Simulation summary

* CdSiN2 (#33), (0 1 0) surface plane, 13.3 Å thick layer: HISS EA 3.27 eV
* GaO (Immm), (100) surface, 9.8 Å film: r2SCAN EA 3.63 eV
* InGaSSe (#31), (1 0 0) surface plane, 9.7 Å thick layer: HISS EA 4.41 eV
* YHOS (#11), (0 1 0) surface plane, 9.7 Å thick layer: HISS EA 1.50 eV
* CeBr3 (#176), (0001) surface plane, 12.9 Å thick layer: HSE06 EA 3.04 eV
* zinc-blende BePo (F-43m), (110) surface, 10.3 Å film: r2SCAN EA 3.33 eV
* MgCu2SiS2Se2 (#42), (1 1 0) surface plane, 5.5 Å thick layer: BEEF-vdW EA 4.30 eV
* MgInBr3 (Pnma), (001) surface, 7.6 Å film: HSE06@PBE EA 2.76 eV
* Zr2N2O (#12), (0 1 0) surface plane, 8.5 Å thick layer: PBEsol EA 3.32 eV
* CdZn4SeTe4 (R3m), (11-20) surface, 4.3 Å film: LDA EA 3.14 eV
* Cu2SiS3, (010) thin film, film thickness ~11 Å, plane indexed on the ordered lattice: rev-vdW-DF2 EA 4.49 eV
* ThS2 (Fm-3m), (110) surface, 11.7 Å film: PBEsol EA 2.99 eV
* BaHfS3 (#167), (10-10) surface plane, 8.1 Å thick layer: HSE06 EA 3.81 eV
* Cd2HgS3 (#36), (1 0 0) surface plane, 18.6 Å thick layer: PBEsol+D3 EA 4.68 eV
* Tl2ReCl2Br4 (#12), (0 0 1) surface plane, 5.9 Å thick layer: HSE06 (remark: not the ground state) EA 4.23 eV
* Sr2NF (#227), (0 0 1) surface plane, 10.6 Å thick layer: r2SCAN+D4 EA 1.35 eV
* Mg2GeO4 (#55), (0 1 0) surface plane, 9.0 Å thick layer: MS-PBEl EA 2.92 eV
* PdN2O6 (P21/c), sheet, 2 layers: HSE06 EA 4.72 eV
* InGa5Te4S2 (#8), two-dimensional crystal, 1L: r2SCAN+D3(BJ) (remark: doubtful) EA 3.70 eV
* CuAsO4 (#109), (1 1 0) surface plane, 4.5 Å thick layer: optB88-vdW EA 7.54 eV
* PdSeI2 (P-1), (100) surface, 12.3 Å film: SCAN+rVV10 EA 5.27 eV
* Nb3TeCl7 (#164), two-dimensional crystal, 1L: vdW-DF2 (remark: doubtful) EA 4.97 eV
* Pb2SnS3 (Immm), (100) surface, 4.1 Å film: TASK EA 2.30 eV
* AgAt (F-43m), (110) surface, 7.0 Å film: optB86b-vdW EA 4.03 eV